Calculated properties

cubic K2SiH6 in Fm-3m (reaction: emptying_H2) was studied in the RPA on a reaction (on r²SCAN's orbitals, with some energies from r²SCAN) (remark: with the correction of another form of a product), where its average H₂ desorption energy for complete release (RPA) equals 0.63 eV per molecule.